Computed values

With PBEsol, we obtain for ordered AlP0.25As0.75 in Pmm2 a wavenumber of the lowest-lying optical phonon at the Brillouin zone centre (negative if imaginary) of 83.99 cm-1.